We ran DD-PBE0 on HSE06 geometries on a S_N center in w-aluminium nitride (charge 0, spin 1/2, about Cs symmetry, nucleus: Al with 3 N at 1.88 to 1.89 Å and 1 S at 2.31 Å, with the most spin) (remark: the isotropic part lacks core polarization) and found that its ²⁷Al Fermi contact coupling A_iso is 225 MHz and its ²⁷Al dipolar hyperfine coupling b (A_∥ = a_iso + 2b) is 28.5 MHz.

When interstitial Ni in alpha-Al2O3 (space group R-3c) (charge +2, spin 1, about S6 symmetry, nucleus: Al with 6 O at 1.81 to 2.08 Å, 2.83 Å from the atom with the most spin, mean of 6 alike) is calculated with DD-PBE0 on HSE06 geometries (remark: the isotropic part lacks core polarization), the ²⁷Al Fermi contact coupling A_iso is -0.96 MHz and the ²⁷Al dipolar hyperfine coupling b (A_∥ = a_iso + 2b) is 0.78 MHz.